Calculated properties

Formula  Space group  System  Method  Remark  ²⁷Al Fermi contact coupling A_iso [MHz]  ²⁷Al anisotropic hyperfine constant b (A∥ = a + 2b) [MHz]
α-aluminium oxide  R3̄c, No. 167  Ta(Al) defect, charge +1, spin 1/2, about C1 symmetry, nucleus: Al with 6 O at 1.85 to 1.98 Å, 3.59 Å from the atom with the most spin  r2SCAN on HSE06 geometries  the isotropic part lacks core polarization  16.8  1.10